Simulation summary

With r2SCAN-D4//ωB97X-D3(BJ), we obtain for the ligand redistribution MoOF₄(g) + Al(CH₃)₃(g) → MoO(CH₃)F₃(g) + Al(CH₃)₂F(g) (remark: not checked against measurements) a transition-state enthalpy at 298 K (relative to the separated reactants, singlet path, step 2 of 2) of -55.8 kJ/mol.
With CCSD(T)//ωB97X-D3(BJ), we obtain for the ligand redistribution BCl₃(g) + AlH(CH₃)₂(g) → BHCl₂(g) + Al(CH₃)₂Cl(g) (remark: not checked against measurements) a transition-state enthalpy at 298 K (relative to the separated reactants, singlet path, step 2 of 2) of -109.0 kJ/mol.